DFT results

When MgTeO4 (No. 13) is calculated with r²SCAN, the bulk modulus B is 141 GPa.

We ran r²SCAN+U on monoclinic zinc molybdenum oxide and found that its bulk modulus B is 150 GPa.